Calculated properties

| Crystal | Space group | Case | Theory | Remark | Result | measured |
|---|---|---|---|---|---|---|
| Sn3HgZn3S7 (tin mercury zinc sulfide) | R3m | - | r2SCAN | - | average volume per atom 26.0 Å³ per atom | - |
| LiRuPb2O6 (lithium ruthenium lead oxide) | R3 | - | MACE-MPA-0 (machine-learned potential) | doubtful: it relaxed to a cell whose proportions differ from the given one's by over 8%; without LO-TO splitting | highest optical phonon frequency at Γ 541 cm-1 | - |
| InAl3N2As2 | Cm | at 6 GPa | MACE-MPA-0 (machine-learned potential) | doubtful: it relaxed to a cell whose proportions differ from the given one's by over 8% | average volume per atom 16.2 Å³ per atom | - |
| CaBaP2Te3Se3 | P1 | - | rev-vdW-DF2 | - | heat of formation -0.76 eV per atom | - |
| nickel monoxide | R-3m | under uniaxial strain of +1.5% in the [1-100] direction | TM | doubtful | directionally averaged hole effective mass (harmonic mean) 0.902 m₀ | unstrained NiO (rocksalt, Fm-3m): hole mass = 6 m_e |
| GdLu5N6 (gadolinium lutetium nitride) | C2/m | - | PBEsol | - | bulk modulus B0 179 GPa | - |
| C17H15NO4 | P1 | - | HSE06+D3(BJ) | - | computed E_gap 3.36 eV | - |
| Hf4Mn2Fe3Co3 | R-3m | - | PBEsol | without LO-TO splitting | highest optical phonon frequency at Γ 342 cm-1 | - |
| Ti3MoAl2 | P-3m1 | - | r2SCAN | doubtful: the average over energy may be far from the value at the Fermi level itself, and can even change the other way | density of states N(E) averaged over approximately EF ± 0.2 eV 0.396 states/eV per atom | - |
| Co2Pt5Ni3 intermetallic | C2/m | biaxial ε∥ = +1.6%, (001) plane | PBEsol+DMFT | - | largest long-lived d-shell local moment in the paramagnetic state 1.443 μB; largest unscreened (instantaneous) d-shell local moment 1.858 μB; mass enhancement m*/m 2.401 | - |
| In3GaTe4 | Pmmm | -2.4% uniaxial strain along [010] | PBEsol | - | density of states N(E) averaged over approximately EF ± 0.2 eV 0.427 states/eV per atom; energy difference ΔE with respect to the unstrained lattice 3.555 meV per atom; axial stress under uniaxial loading (tensile positive) -1.990 GPa | - |
| SrCoPdO6 (strontium cobalt palladium oxide) | P-31m | under uniaxial strain of -1% in the [0001] direction | PBEsol | - | largest single-site spin moment (m_max) 1.136 μB; axial stress under uniaxial loading (tensile positive) -0.772 GPa | - |